| Formula | Case | Method | Result |
|---|---|---|---|
| gaseous CoOCl⁻ | quartet, anion of: chlorooxocobalt | ωB97X-D3(BJ) | internuclear separation R(Co–O) 1.659 Å; internuclear separation R(Co–Cl) 2.198 Å; bond angle ∠(Cl–Co–O) 180 deg |
| gas-phase reaction Co(CH2CHCH2)(CO)3 + HCOOH → Co(HCOO)(CO)3 + CH3CHCH2 | - | ωB97X-D3(BJ) | newly formed Co–O bond distance in product 1 2.07 Å; Mayer bond order of the new Co-O bond in the first product 0.77; partial atomic charge (Hirshfeld) on Co in product 1 0.12 e; interatomic distance R(H-C) of the newly created bond in the second product 1.10 Å; MBO of the newly formed H–C bond in product 2 0.96 |
| gaseous CoO | - | PBE0-D3(BJ) | central Co to ligand O bond distance 1.60 Å; central-atom Co partial charge, IAO scheme 0.75 e; Bader atomic charge at the Co centre 0.75 e |